DFT results

m-HfO2, Tc on Hf's site, charge -1, spin 1, about C1 symmetry, nucleus: Hf with 7 O at 2.04 to 2.24 Å, 3.15 Å from the atom with the most spin by HSE06 hybrid DFT (remark: hardly checked against measurements for such a metal; the isotropic part lacks core polarization) → ¹⁷⁷Hf principal hyperfine coupling constant (smallest in magnitude) 9.21 MHz, intermediate-magnitude principal value of the ¹⁷⁷Hf hyperfine tensor 9.74 MHz, ¹⁷⁷Hf principal hyperfine coupling constant (largest in magnitude) 10.3 MHz